Mo substituting for Al at the Σ3 (111)[1-10] symmetric tilt grain boundary in CsCl-type NiAl, one solute atom per 0.57 nm²; RPBE (remark: not checked against measurements); minimum segregation energy over all sites, relative to a substitutional site in bulk NiAl (negative if bound) -0.64 eV
amorphous In-Zn oxide (In:Zn = 1:2), In atom (bonded to 6 O at 2.09 to 2.36 Å), defect-free, quenched sample 1; HSE06 on r2SCAN geometries (remark: such values missed their lab check, which had only other elements; a learned potential made the glass); ¹¹⁵In NMR quadrupolar coupling parameter C_Q 281 MHz
t-phase (P42/nmc) HfO₂ with Sn dopants on 3.12% of cation sites and non-charge-compensating vacancies on 3.12% of O sites, stress-free, one quasi-random Hf31SnO62 cell; r2SCAN+rVV10; cell volume per cation 33.08 Å³
bare TiN(100) surface, MoO2Cl2 adsorbed on a full inhibitor layer of CF3COOH (bound by CF3COOH → C2O2F3* + ½ H2; 5.6 per nm²), less one molecule per cell,, 1.78 nm² cell; transition-state theory on rev-vdW-DF2//r2SCAN+rVV10 (remark: not checked against measurements; with estimated vibrations); Arrhenius Ea for molecular desorption at 400 °C 1.23 eV; common logarithm of k_des in s⁻¹ for the molecularly adsorbed species leaving intact at 250 °C 7.3; common logarithm of k_des in s⁻¹ for the molecularly adsorbed species leaving intact at 400 °C 9.9; common logarithm of k_des in s⁻¹ for the molecularly adsorbed species leaving intact at 550 °C 11.6
gaseous WOCl3; ωB97M-V//PBE0-D3(BJ); spin multiplicity of the ground state 2
reactant complex of the gas-phase reaction Ru(C2H5)Cp(CO) + B(OH)(OSiH3)2 → RuH(OB(OSiH3)2)(C2H5)Cp(CO), singlet; second reactant: a molecular model of boron's hydroxyl; surface modeled: silica; PW6B95-D3(BJ)//ωB97X-D3(BJ) (remark: not checked against measurements); relative enthalpy ΔH at 298 K (isolated reactants taken as zero) -29.7 kJ/mol
amorphous gallium zinc oxide (Ga:Zn = 2:1 in atomic ratio) with interstitial hydrogen, mean over sites; HISS (remark: a learned potential made the glass; not checked against measurements; in r2SCAN it would probably ionise first at some sites); lowest barrier for a single H hop between metal atoms, charge state -1 0.89 eV
gas-phase reaction BBr3(NH2Me) → BBr3 + MeNH2; PBE0-D3(BJ); R(B-N_LG) in the reactant, LG = leaving group 1.602 Å; total Mayer-Wiberg bond order to the leaving ligand 0.75; relaxed force constant of the bond that breaks 237 N/m; net Bader charge on the leaving group in the reactant 0.07 e; electronic dissociation energy to unrelaxed fragments 253 kJ/mol